compound; space group; case; theory; remark; result; experiment
beta-Ga2O3; C2/m; (100) facet, 18.2 Å film; WC; doubtful: it includes the strain energy of another functional's geometry; surface energy 0.7 J/m2; -
ordered Zr0.6Ti0.4C; C2/m; (010) facet, 9.2 Å film; PET-OMAD-S (machine-learned potential); -; surface energy 1.8 J/m2; -
CuPt-ordered InAlP2; R3m; (11-20) surface, 6.1 Å film; DFT (PBEsol); -; electron affinity 4.9 eV; -
AlBP2; -; sheet; SCAN; -; electron affinity 3.5 eV; -
Ru2CoNiAl4; R-3m; neutral Ni-on-Co antisite defect, 32-atom cell; DFT (PBE); doubtful; density of states within about 0.4 eV of the Fermi level 0.236 states/eV per atom; -
MoPt2; Immm; (010) facet, 5.9 Å film; EAM (force field); -; surface energy 2.2 J/m2; -
ordered PbZr0.5Ti0.5O3; P4mm; -; DFT (PBE); -; formation energy -2.4 eV/atom; -
BC2N; P222_1; neutral vacancy on the N sublattice, under -0.8% of biaxial strain in the (010) plane, 64-atom cell; DFT (PBEsol); -; "net spin moment of the cell 1 μB; largest spin moment on one atom 0.176 μB"; -
NbN; -; film with its surfaces parallel to the (10-10) planes, about 8 Å thick; DFT-LDA; -; work function 3.8 eV; -
PbSnSSe; R3m; (11-20) facet, 8.5 Å film; DFT (PBE); -; electron affinity 3.5 eV; -
Cs2SnPbCl3Br3; Pm; -; DFT-LDA; -; hole mass (harmonic mean over directions) 0.193 m_e; -
MgSn2GeO4; Pm; -; r2SCAN+rVV10; -; formation energy -1.6 eV/atom; -
Al5PAs4; Imm2; (100) surface, 4.0 Å film; HSE06@PBE; -; ionization potential 6.2 eV; -
ordered AgAl0.5Ga0.5S2; I-4; neutral vacancy on the Ga sublattice, 32-atom cell, from the pure elements; DFT-LDA; doubtful: it includes the strain energy of another functional's geometry; formation energy 4.7 eV; -
2H-VS2; P63/mmc; -; r2SCAN meta-GGA; -; "density of states within about 0.2 eV of the Fermi level 0.179 states/eV per atom; spin polarisation near the Fermi level -35.56 %; largest spin moment on one atom 0.971 μB"; -
ordered W0.75Mo0.25Te0.75Se1.25; Pm; -; MACE-MPA-0 (machine-learned potential); doubtful: it includes the strain energy of another functional's geometry; formation energy -0.4 eV/atom; -
B1 RbCl; -; (001) facet, 16.4 Å film; DFT-LDA; doubtful: it includes the strain energy of another functional's geometry; surface energy 0.2 J/m2; -
γ-Y2Si2O7; -; (010) facet, 16.2 Å film; HSE06@PBE; -; computed smallest direct gap 5.902 eV; -
ordered BaZr0.5Ti0.5O3; P4/mmm; -; rigid-ion Morse (force field); -; volume 14 Å³/atom; -
GeSiN2O; Cm; (010) surface, 9.0 Å film; r2SCAN+rVV10; -; ionization potential 6.8 eV; -
ordered NiGe0.5Si0.5; -; film with its surfaces parallel to the (100) planes, about 9 Å thick; r2SCAN meta-GGA; -; work function 4.7 eV; -
ordered Hf0.5Zr0.5SeTe; P2/m; -; PBE+D3(BJ); -; "lattice constant a 6.420 Å; lattice constant b 3.755 Å; lattice constant c 6.592 Å"; -
Na6AsPS8; P-4; neutral As-on-S antisite defect (next to 1 P), 32-atom cell; HSE06@PBE; -; "computed gap between filled and empty levels 0.846 eV; net spin moment of the cell 1 μB; largest spin moment on one atom 0.263 μB"; -
ordered Sn0.5Ge0.5O2; I4_1/a; (001) facet, 10.9 Å film; SevenNet-l3i5 (machine-learned potential); -; surface energy 0.4 J/m2; -
YScGaN3; P3m1; O substituting for N (next to 3 Ga and 3 Y), under -3% of biaxial strain in the (0001) plane, 1 in 12; MACE-MPA-0 (machine-learned potential); -; substitution energy -3.0 eV; -
ordered Al0.5Ga0.5As; P4/mmm; substitutional Si impurity at the Al site, 1 in 8; DFT (PBE); -; density of states within about 0.4 eV of the Fermi level 0.467 states/eV per atom; -
VO2(R); -; (100) facet, 11.3 Å film; DFT (PBEsol); -; "density of states within about 0.2 eV of the Fermi level 0.479 states/eV per atom; spin polarisation near the Fermi level 78.96 %; largest spin moment on one atom 1.265 μB"; -
MnPt2Ni9; P2/m; substitutional Ag impurity at the Pt site, 1 in 4; DFT (PBEsol); -; substitution energy 1.0 eV; -
Si2GeN4; P2_1/m; (010) facet, 7.4 Å film; DFT-LDA; -; electron affinity 5.0 eV; -
Cu3Sn; P63/mmc; (10-10) surface, 9.7 Å film; DFT (PBE); -; surface energy 0.8 J/m2; -
corundum-type In2O3; R-3c; (0001) surface, 12.3 Å film; RPBE; -; ionization potential 6.2 eV; In2O3 (Ia-3): ionisation energy 8.15 eV
AgAl; Pmmn; neutral vacancy on the Ag sublattice, under -1.2% of biaxial strain in the (010) plane, 32-atom cell; DFT (PBE); -; density of states within about 0.4 eV of the Fermi level 0.284 states/eV per atom; -